Relaxed structures from a DFT study of Au on Ga's site at the perfect screw dislocation in GaAs (F-43m)

They can include metastable forms and reference structures, such as a clean host or a free molecule. Learned potentials proposed many of the starting structures, and made any amorphous part.

The defect in the dipole's cell (As288AuGa287, charge +2, net moment 0.4 μB), relaxed in r2SCAN:
576
Lattice="21.2493 -19.6576 2.0034 20.655 19.6576 -2.0062 0 0 16.0337" pbc="T T T"
Ga 30.107 10.24 -0.986
As 27.777 9.469 -0.765
Ga 13.836 6.889 -0.673
As 13.84 9.344 -0.745
As 25.468 6.186 -0.574
Ga 16.152 10.18 -0.598
Ga 23.121 10.261 -0.577
As 16.148 12.637 -0.563
Ga 25.427 13.558 -0.603
As 18.509 6.126 -0.505
Ga 20.818 6.966 -0.492
As 20.808 9.422 -0.535
As 23.112 12.718 -0.514
Ga 18.458 13.476 -0.478
Ga 18.536 3.674 -0.358
As 18.433 15.931 -0.33
Ga 20.735 16.783 -0.303
Ga 16.423 0.383 -0.04
Ga 40.725 0.402 0.022
As 20.659 19.232 -0.036
Ga 5.789 0.481 0.108
As 25.669 -3.705 0.41
Ga 14.118 -2.951 0.385
As 5.689 2.921 0.385
Ga 36.008 3.625 0.409
Ga 27.985 -2.919 0.527
As 33.691 2.764 0.545
Ga 8.004 3.693 0.623
As 11.849 -3.878 0.692
As 8.009 6.159 0.739
Ga 11.81 -6.292 0.768
As 30.395 -6.948 0.854
Ga 31.298 6.958 0.877
As 10.333 9.397 0.991
As 31.29 9.414 0.968
As 9.458 -6.964 1.111
Ga 10.329 6.935 1.069
Ga 32.696 -6.129 1.196
Ga 28.944 3.76 1.195
As 28.957 6.212 1.187
Ga 12.661 10.177 1.208
As 32.668 -3.625 1.278
As 12.725 2.785 1.333
Ga 26.611 10.282 1.278
As 15.015 6.092 1.375
Ga 24.298 6.997 1.438
As 17.321 9.38 1.422
As 24.294 9.454 1.411
As 26.613 12.743 1.354
Ga 14.974 13.455 1.424
Ga 7.039 -2.767 1.52
Ga 15.027 3.634 1.524
As 21.988 6.157 1.52
Ga 17.328 6.924 1.475
Ga 19.633 10.217 1.47
As 19.621 12.673 1.52
Ga 21.931 13.514 1.513
As 4.738 -3.639 1.577
Ga 35.009 -2.908 1.581
As 26.656 2.905 1.557
As 10.71 -0.567 1.661
As 19.708 2.852 1.682
Ga 22.009 3.702 1.663
As 21.897 15.967 1.673
As 34.848 -0.459 1.893
Ga 12.942 0.37 1.921
Ga 26.622 0.46 1.907
As 17.497 -0.45 2.029
As 24.356 -0.403 2.012
Ga 2.282 0.437 1.998
Ga 19.788 0.405 1.978
Ga 37.197 0.382 2
As 6.958 -0.332 2.092
As 20.01 -16.806 2.286
Ga 22.314 -15.955 2.304
As 22.192 -3.693 2.304
Ga 17.565 -2.902 2.282
Ga 24.494 -2.85 2.348
As 22.285 -13.501 2.445
As 19.918 -6.986 2.449
As 15.265 -3.748 2.406
As 37.174 2.822 2.373
Ga 4.536 3.726 2.406
Ga 17.636 -12.736 2.486
Ga 24.596 -12.669 2.522
As 17.622 -10.279 2.541
Ga 19.935 -9.444 2.497
Ga 15.277 -6.201 2.54
Ga 22.227 -6.15 2.459
As 15.32 -13.57 2.574
As 24.589 -10.211 2.555
As 26.899 -6.921 2.625
Ga 10.608 -2.912 2.611
Ga 26.902 -9.377 2.693
As 29.239 -3.659 2.666
As 9.176 3.013 2.724
Ga 32.532 3.627 2.691
Ga 12.968 -9.471 2.752
As 12.965 -7.023 2.77
Ga 29.233 -6.133 2.815
As 32.477 6.092 2.809
Ga 30.11 10.248 3.024
Ga 9.074 0.608 3.068
As 11.522 6.106 3.14
As 33.911 -7.023 3.19
Ga 8.285 -6.098 3.18
As 30.149 3.006 3.189
Ga 11.524 3.639 3.235
Ga 27.78 6.997 3.239
As 27.784 9.455 3.247
Ga 13.838 6.918 3.336
As 13.828 9.38 3.263
As 8.31 -3.628 3.357
Ga 31.536 -2.956 3.372
As 25.466 6.182 3.436
Ga 16.147 10.192 3.408
Ga 23.116 10.252 3.431
As 16.139 12.65 3.441
Ga 25.421 13.549 3.397
As 18.5 6.114 3.502
Ga 20.81 6.958 3.515
As 20.803 9.414 3.472
As 23.108 12.708 3.491
Ga 18.451 13.485 3.53
As 36.21 -3.744 3.558
Ga 3.542 -2.835 3.639
As 16.215 2.812 3.587
Ga 25.48 3.729 3.564
Ga 38.516 -2.901 3.688
As 23.179 2.884 3.686
Ga 18.524 3.658 3.651
As 18.422 15.941 3.677
Ga 20.725 16.791 3.708
Ga 29.833 0.735 3.819
As 38.447 -0.449 3.937
As 3.387 -0.396 3.985
As 20.947 -0.427 4.006
As 27.753 -0.407 4.002
Ga 16.258 0.374 3.973
Ga 23.219 0.437 3.981
Ga 40.745 0.404 3.992
As 20.638 19.24 3.984
As 13.932 -0.48 4.072
Ga 5.654 0.438 4.07
Ga 33.908 0.406 4.065
As 23.482 -16.773 4.285
Ga 18.835 -15.995 4.32
As 18.729 -3.727 4.301
Ga 21.026 -2.877 4.277
Ga 18.755 -6.182 4.447
As 25.674 -3.658 4.424
Ga 14.073 -2.925 4.392
As 5.711 2.905 4.394
Ga 36.004 3.645 4.441
As 18.804 -13.54 4.47
As 25.762 -13.478 4.532
Ga 21.117 -12.699 4.458
As 21.103 -10.242 4.503
Ga 23.417 -9.409 4.543
As 16.447 -7.021 4.53
As 23.401 -6.95 4.488
Ga 27.993 -2.86 4.548
As 31.704 -0.615 4.479
Ga 14.151 -12.763 4.626
Ga 16.456 -9.476 4.562
Ga 25.715 -6.12 4.586
As 33.691 2.805 4.627
Ga 28.075 -12.663 4.707
As 14.142 -10.312 4.704
As 28.074 -10.211 4.718
As 11.74 -3.661 4.678
Ga 7.999 3.829 4.683
Ga 11.755 -6.145 4.769
As 7.988 6.25 4.763
Ga 30.401 -9.442 4.95
As 30.409 -6.987 4.874
Ga 31.291 6.935 4.885
As 10.339 9.404 5.004
As 31.286 9.395 4.968
As 9.447 -6.947 5.127
Ga 10.334 6.946 5.078
Ga 32.762 -6.313 5.2
As 28.962 6.168 5.211
As 32.805 -3.891 5.287
Ga 28.929 3.717 5.341
Ga 12.665 10.174 5.253
Ga 26.601 10.283 5.279
As 12.719 2.735 5.371
As 15.009 6.076 5.379
As 17.318 9.378 5.425
As 24.288 9.447 5.418
As 26.597 12.737 5.361
Ga 14.981 13.443 5.448
Ga 7.057 -2.811 5.494
Ga 15.025 3.611 5.54
As 21.982 6.156 5.527
Ga 17.323 6.918 5.482
Ga 24.292 6.991 5.45
Ga 19.632 10.217 5.475
As 19.623 12.676 5.523
Ga 21.936 13.518 5.518
As 4.742 -3.656 5.577
Ga 35.078 -2.953 5.587
As 26.623 2.913 5.593
Ga 9.038 0.554 5.673
As 19.706 2.851 5.688
Ga 22.008 3.703 5.672
As 21.907 15.975 5.674
As 35.143 -0.501 5.929
As 17.492 -0.46 5.977
As 6.83 -0.391 6.022
As 24.366 -0.398 6.026
Ga 2.278 0.438 6.04
Ga 19.771 0.403 5.958
Ga 37.389 0.383 6.011
Ga 26.632 0.481 5.978
Ga 12.847 0.33 6.136
As 20.01 -16.807 6.289
Ga 22.313 -15.961 6.306
As 22.192 -3.69 6.32
Ga 17.553 -2.908 6.277
As 15.255 -3.76 6.387
Ga 24.492 -2.842 6.374
As 37.203 2.816 6.376
Ga 4.534 3.726 6.387
As 22.288 -13.506 6.451
Ga 17.635 -12.729 6.498
Ga 24.598 -12.669 6.53
Ga 19.934 -9.44 6.508
As 19.919 -6.984 6.463
Ga 15.271 -6.214 6.535
Ga 22.229 -6.146 6.471
As 15.319 -13.561 6.6
As 17.621 -10.274 6.555
As 24.586 -10.214 6.563
As 26.893 -6.942 6.627
Ga 12.959 -9.482 6.724
Ga 26.904 -9.4 6.694
As 12.954 -7.027 6.716
As 29.226 -3.687 6.652
As 9.171 2.866 6.657
Ga 29.216 -6.148 6.809
Ga 10.606 -3.014 6.824
Ga 32.433 3.649 6.766
As 32.462 6.109 6.834
As 31.679 -0.643 7.016
Ga 30.104 10.234 7.029
As 10.693 -0.589 7.083
As 11.507 6.098 7.145
Ga 8.264 -6.107 7.199
Ga 31.574 -3.072 7.199
Ga 11.479 3.636 7.211
Ga 27.765 7.019 7.233
As 27.773 9.465 7.242
As 33.915 -7.031 7.268
As 30.126 2.848 7.291
Ga 13.837 6.888 7.345
As 13.84 9.343 7.276
As 8.267 -3.65 7.396
As 25.46 6.184 7.447
Ga 16.153 10.177 7.42
Ga 23.119 10.26 7.439
Ga 25.424 13.561 7.407
As 18.507 6.126 7.511
Ga 20.816 6.966 7.525
As 20.806 9.422 7.481
As 16.149 12.633 7.455
As 23.11 12.718 7.501
Ga 18.458 13.475 7.54
As 36.218 -3.76 7.599
Ga 3.555 -2.824 7.64
As 16.24 2.819 7.604
Ga 25.47 3.732 7.613
Ga 38.518 -2.908 7.712
As 23.168 2.887 7.7
Ga 18.537 3.673 7.661
As 18.435 15.93 7.689
Ga 20.736 16.783 7.715
Ga 33.843 0.335 7.871
As 38.464 -0.46 8.006
As 3.483 -0.381 7.998
As 20.909 -0.421 8.011
As 27.773 -0.4 8.005
Ga 16.422 0.383 7.978
Ga 23.193 0.439 7.985
Ga 40.743 0.404 8.031
As 20.661 19.233 7.983
As 14.183 -0.503 8.059
Ga 5.787 0.481 8.124
As 23.477 -16.769 8.295
Ga 18.846 -15.985 8.329
As 18.712 -3.72 8.307
Ga 21.011 -2.872 8.284
Ga 29.982 0.551 8.344
As 25.687 -3.666 8.429
Ga 14.117 -2.952 8.401
As 5.689 2.921 8.401
Ga 35.991 3.619 8.431
As 18.811 -13.534 8.476
As 25.766 -13.476 8.543
Ga 21.121 -12.697 8.463
As 21.106 -10.242 8.51
As 16.434 -7.013 8.54
As 23.405 -6.952 8.496
Ga 18.745 -6.177 8.455
Ga 27.996 -2.823 8.531
Ga 14.135 -12.742 8.643
Ga 16.445 -9.47 8.573
Ga 23.418 -9.408 8.552
Ga 25.718 -6.122 8.591
As 33.682 2.741 8.596
Ga 8.004 3.692 8.639
As 14.123 -10.281 8.714
As 28.075 -10.19 8.742
As 11.848 -3.881 8.708
Ga 28.072 -12.639 8.75
Ga 11.807 -6.295 8.784
As 8.01 6.157 8.756
As 30.405 -6.963 8.877
Ga 31.286 6.966 8.901
Ga 30.408 -9.427 8.961
As 10.335 9.393 9.011
As 31.29 9.421 8.984
As 9.456 -6.969 9.125
Ga 10.329 6.932 9.088
Ga 32.719 -6.18 9.225
As 28.942 6.252 9.204
Ga 12.664 10.166 9.237
As 32.718 -3.703 9.321
Ga 28.95 3.827 9.271
Ga 26.606 10.295 9.284
As 12.726 2.785 9.351
As 15.016 6.092 9.394
As 17.321 9.38 9.441
As 24.292 9.457 9.427
As 26.611 12.752 9.364
Ga 14.979 13.444 9.448
Ga 7.037 -2.766 9.536
Ga 15.028 3.635 9.542
As 21.986 6.159 9.538
Ga 17.329 6.924 9.493
Ga 24.296 7 9.461
Ga 19.633 10.217 9.488
As 19.621 12.673 9.539
Ga 21.931 13.514 9.531
As 4.735 -3.637 9.592
Ga 35.044 -2.934 9.598
As 26.665 2.904 9.595
As 10.71 -0.566 9.676
As 19.709 2.853 9.703
Ga 22.009 3.705 9.69
As 21.895 15.967 9.693
As 34.935 -0.484 9.91
Ga 12.943 0.371 9.938
As 24.338 -0.396 10.024
Ga 2.284 0.437 10.016
Ga 19.78 0.407 10.006
Ga 26.607 0.437 9.958
Ga 37.251 0.38 10.01
As 17.492 -0.45 10.05
As 6.955 -0.332 10.109
As 20.018 -16.804 10.299
Ga 22.318 -15.952 10.318
As 22.189 -3.692 10.319
Ga 17.563 -2.902 10.301
As 15.264 -3.748 10.423
Ga 24.487 -2.838 10.365
As 37.19 2.821 10.38
Ga 4.537 3.728 10.422
As 22.288 -13.498 10.46
Ga 17.631 -12.738 10.502
Ga 24.599 -12.664 10.537
Ga 19.933 -9.444 10.512
As 19.918 -6.986 10.465
Ga 22.227 -6.147 10.474
As 15.315 -13.577 10.596
As 17.619 -10.281 10.558
As 24.593 -10.205 10.571
As 26.907 -6.91 10.637
Ga 15.275 -6.201 10.557
Ga 10.609 -2.91 10.627
Ga 26.905 -9.367 10.707
As 29.264 -3.633 10.652
As 9.176 3.012 10.741
Ga 32.485 3.659 10.723
Ga 12.966 -9.47 10.768
As 12.965 -7.022 10.785
Ga 29.236 -6.105 10.817
As 32.484 6.12 10.828
Ga 30.028 0.621 10.929
Ga 30.111 10.265 11.037
Ga 9.073 0.607 11.084
As 33.917 -7.039 11.231
Ga 8.286 -6.095 11.192
As 30.14 3.03 11.224
As 11.522 6.106 11.159
Ga 27.766 7.051 11.243
Ga 11.523 3.639 11.253
As 13.83 9.378 11.291
As 27.777 9.495 11.257
As 8.311 -3.625 11.371
Ga 31.575 -2.931 11.355
Ga 13.839 6.916 11.358
Ga 16.149 10.19 11.43
Ga 23.118 10.255 11.448
Ga 25.423 13.548 11.414
As 18.501 6.116 11.521
As 25.469 6.19 11.454
Ga 20.812 6.959 11.534
As 20.805 9.415 11.49
As 16.139 12.647 11.467
As 23.11 12.71 11.508
As 36.218 -3.758 11.588
As 16.216 2.813 11.606
Ga 25.497 3.731 11.59
Ga 18.451 13.483 11.551
Ga 38.519 -2.906 11.712
Ga 3.541 -2.835 11.658
As 23.19 2.892 11.709
Ga 18.525 3.66 11.671
As 18.419 15.939 11.703
Ga 20.722 16.79 11.73
As 27.926 -0.329 11.934
As 38.458 -0.454 11.965
As 3.384 -0.396 12.005
As 20.957 -0.421 12.027
Ga 16.258 0.376 11.994
Ga 23.231 0.444 12.005
Ga 33.945 0.383 12.035
Ga 40.752 0.403 12.016
As 20.633 19.239 12.011
As 13.932 -0.478 12.09
Ga 5.651 0.438 12.088
As 31.723 -0.575 12.234
As 23.484 -16.772 12.301
Ga 18.843 -15.992 12.331
As 18.733 -3.722 12.318
Ga 21.031 -2.871 12.294
As 25.69 -3.64 12.424
Ga 14.075 -2.921 12.409
As 5.71 2.906 12.412
Ga 36.023 3.655 12.441
As 18.81 -13.536 12.483
As 25.763 -13.476 12.548
Ga 21.121 -12.695 12.472
As 21.107 -10.238 12.518
As 16.451 -7.014 12.546
As 23.409 -6.942 12.501
Ga 18.759 -6.177 12.463
Ga 27.989 -2.769 12.488
Ga 14.155 -12.748 12.644
Ga 16.46 -9.468 12.578
Ga 23.42 -9.402 12.558
Ga 25.722 -6.103 12.597
As 33.725 2.808 12.602
Ga 28.076 -12.66 12.722
As 14.148 -10.298 12.72
As 28.075 -10.207 12.731
As 11.741 -3.654 12.693
Ga 7.998 3.831 12.7
Ga 11.758 -6.137 12.784
As 7.988 6.253 12.779
As 30.406 -6.976 12.88
Ga 31.294 6.974 12.89
Ga 30.4 -9.433 12.963
As 10.336 9.411 13.019
As 31.293 9.428 12.983
As 9.449 -6.933 13.141
Ga 10.332 6.952 13.094
Ga 32.75 -6.294 13.225
As 28.954 6.247 13.199
As 32.787 -3.871 13.303
Ga 28.956 3.81 13.277
Ga 12.66 10.185 13.274
Ga 26.602 10.289 13.302
As 12.719 2.735 13.389
As 15.01 6.074 13.399
As 17.32 9.377 13.445
As 24.29 9.452 13.437
As 26.599 12.741 13.383
Ga 7.058 -2.81 13.51
As 21.986 6.159 13.546
Ga 17.324 6.917 13.501
Ga 24.296 6.996 13.464
Ga 19.634 10.217 13.494
As 19.626 12.675 13.542
Ga 14.973 13.45 13.469
Ga 21.938 13.518 13.536
As 4.744 -3.656 13.594
Ga 35.064 -2.959 13.604
As 26.678 2.917 13.601
Ga 15.025 3.61 13.558
Ga 9.038 0.555 13.689
As 19.709 2.853 13.706
Ga 22.01 3.705 13.686
As 21.909 15.975 13.693
As 35.131 -0.507 13.941
Ga 26.757 0.461 13.936
As 17.499 -0.455 13.996
As 6.83 -0.39 14.039
As 24.439 -0.378 14.02
Ga 19.781 0.404 13.977
Ga 37.379 0.382 14.033
Ga 2.275 0.437 14.063
Ga 12.845 0.33 14.154
As 20.014 -16.807 14.304
Ga 22.315 -15.96 14.322
As 22.209 -3.68 14.333
Ga 17.559 -2.903 14.294
As 15.26 -3.752 14.403
Ga 24.512 -2.827 14.376
As 37.206 2.818 14.386
Ga 4.532 3.727 14.405
As 22.289 -13.505 14.467
Ga 17.646 -12.721 14.511
Ga 24.6 -12.668 14.546
Ga 19.941 -9.433 14.522
As 19.927 -6.976 14.478
Ga 22.237 -6.139 14.484
As 15.335 -13.548 14.611
As 17.63 -10.266 14.57
As 24.588 -10.213 14.578
As 26.893 -6.937 14.638
Ga 15.278 -6.204 14.551
As 29.205 -3.666 14.626
Ga 12.968 -9.462 14.738
Ga 26.905 -9.396 14.707
As 12.96 -7.011 14.731
As 9.17 2.868 14.673
Ga 32.572 3.753 14.702
Ga 29.214 -6.128 14.812
Ga 10.607 -3.012 14.841
As 31.629 -0.53 14.772
As 32.511 6.189 14.832
As 10.692 -0.588 15.102
Ga 8.265 -6.104 15.217
Ga 31.516 -2.963 15.162
As 30.251 3.129 15.183
Ga 11.477 3.638 15.227
As 11.506 6.1 15.16
As 33.904 -7.015 15.29
Ga 27.776 7.021 15.25
As 8.268 -3.648 15.413
Au 29.675 0.802 15.546
As 36.2 -3.751 15.625
As 16.239 2.818 15.62
Ga 25.479 3.732 15.584
Ga 38.503 -2.906 15.734
Ga 3.558 -2.827 15.659
As 23.179 2.887 15.71
Ga 33.778 0.364 15.841
As 38.439 -0.458 16.037
As 3.485 -0.383 16.017
As 20.94 -0.415 16.023
Ga 23.238 0.436 15.979
As 14.183 -0.501 16.076
As 27.744 -0.534 16.059
As 23.476 -16.769 16.314
Ga 18.849 -15.986 16.343
As 18.724 -3.711 16.323
Ga 21.025 -2.865 16.297
As 18.812 -13.535 16.492
Ga 21.121 -12.701 16.479
As 21.103 -10.247 16.526
As 23.393 -6.967 16.513
Ga 18.756 -6.166 16.471
As 25.765 -13.475 16.56
Ga 14.175 -12.692 16.65
Ga 16.464 -9.448 16.588
Ga 23.413 -9.419 16.569
As 16.446 -6.996 16.556
Ga 25.703 -6.151 16.608
As 14.144 -10.243 16.728
Ga 28.072 -12.637 16.766
As 28.075 -10.186 16.758
Ga 30.407 -9.417 16.976
